At the r2SCAN+rVV10 level, the reaction Cl* + H* → HCl(g) (recombinative desorption) at the two atoms of one dimer (Ge-Cl and Ge-H) on otherwise clean silicon (001)-(2×1) surface whose top atomic layer is germanium (cell cross-section 2.36 nm² parallel to the surface) shows a d(Cl–H) at the TS (bond formed) of 1.44 Å, a TS bond length of the Ge–H bond that is cleaved of 2.03 Å, a TS bond length of the Ge–Cl bond that is cleaved of 2.58 Å and a lower bound on the TS imaginary frequency of 188 1/cm.
According to r2SCAN+rVV10, the reaction SiH2Cl* + H* → SiH2* + HCl(g) (elimination from an adsorbed fragment; the group's Cl leaves with the other site's H, and its Si atom bonds to that site) at an atom of a step's edge and a top atom bonded to it (C-SiH2Cl and Si-H) on 4H-SiC(0001) with bilayer-height steps and H termination away from the reaction site (cell cross-section 2.62 nm² parallel to the surface) has a d(Cl–H) at the TS (bond formed) of 1.65 Å, a R(Si-Si) in the transition-state geometry, new bond of 2.35 Å, a TS bond length of the Si–Cl bond that is cleaved of 2.86 Å, a TS bond length of the Si–H bond that is cleaved of 1.95 Å and a lower bound on the TS imaginary frequency of 769 1/cm.
According to r2SCAN+rVV10, the reaction Cl* + H* → HCl(g) (recombinative desorption) at the two atoms of one dimer (Ge-Cl and Sn-H) on H-terminated Ge(001)-(2×1) except at the reaction site (cell cross-section 2.56 nm² parallel to the surface) has a d(Cl–H) at the TS (bond formed) of 1.52 Å, a TS bond length of the Sn–H bond that is cleaved of 2.11 Å, a TS bond length of the Ge–Cl bond that is cleaved of 2.52 Å and a lower bound on the TS imaginary frequency of 509 1/cm.
At the r2SCAN+rVV10 level, the reaction Cl* + H* → HCl(g) (recombinative desorption) at neighbouring atoms of two dimers in one row (Ge-Cl and Ge-H) on strained Ge0.875Sn0.125(001)-(2×1):H, lattice-matched in plane to Ge (−1.9%), with the reaction site excluded from the H coverage (cell cross-section 2.56 nm² parallel to the surface) (remark: one random arrangement of the alloy; the saddle may be that of another motion) shows a d(Cl–H) at the TS (bond formed) of 1.33 Å, a TS bond length of the Ge–H bond that is cleaved of 2.23 Å, a TS bond length of the Ge–Cl bond that is cleaved of 5.66 Å and a lower bound on the TS imaginary frequency of 18 1/cm.
At the r2SCAN+rVV10 level, the etch step HCl(g) → Cl (on 3 Re) + H (on 3 Re) (HCl breaking its H-Cl bond) on bare Re(0001) surface (simulation cell with a 1.05 nm² cross-section parallel to the surface) (remark: the saddle may be that of another motion) shows a Cl-H separation at the saddle point (bond broken in the reaction) of 1.31 Å and a lower bound on the magnitude of the transition-state imaginary frequency of 289 1/cm.
According to r2SCAN+rVV10, the reaction GaCl3(g) + H* → GaCl2* + HCl(g) (exchange with a surface group; the molecule's Cl atom bonds to the surface group's H atom, and the rest of the molecule stays on the surface) at a surface Al atom on AlN(0001) surface with hydrogen adatoms (θ_H = 0.75 ML, cell area 1.00 nm²) has a d(Cl–H) at the TS (bond formed) of 1.66 Å, a TS bond length of the Al–H bond that is cleaved of 2.05 Å, a TS bond length of the Ga–Cl bond that is cleaved of 2.50 Å and a lower bound on the TS imaginary frequency of 986 1/cm.
At the r2SCAN+rVV10 level, the etch step HCl(g) → Cl (on 1 Al and 2 Ni) + H (on 1 Al and 1 Ni) (HCl breaking its H-Cl bond) on bare NiAl(110) (0.92 nm² cell) shows a Cl-H separation at the saddle point (bond broken in the reaction) of 1.45 Å and a lower bound on the magnitude of the transition-state imaginary frequency of 296 1/cm.
According to r2SCAN+rVV10, the reaction Cl* + H* → HCl(g) (recombinative desorption) with one atom from each of two neighbouring top atoms that aren't dimerised (SiH-Cl and SiH-H) on otherwise H-covered Si(001)-2×1 with its in-plane lattice constant strained by −1.5% (cell cross-section 2.29 nm² parallel to the surface) has a d(Cl–H) at the TS (bond formed) of 1.95 Å, a TS bond length of the Si–H bond that is cleaved of 1.70 Å, a TS bond length of the Si–Cl bond that is cleaved of 3.17 Å and a lower bound on the TS imaginary frequency of 574 1/cm.
At the r2SCAN+rVV10 level, the reaction Cl* + H* → HCl(g) (recombinative desorption) at the two atoms of one dimer (Si-Cl and Sn-H) on H-terminated Si(001)-(2×1) except at the reaction site (cell cross-section 2.36 nm² parallel to the surface) shows a d(Cl–H) at the TS (bond formed) of 1.39 Å, a TS bond length of the Sn–H bond that is cleaved of 2.39 Å, a TS bond length of the Si–Cl bond that is cleaved of 2.49 Å and a lower bound on the TS imaginary frequency of 97 1/cm.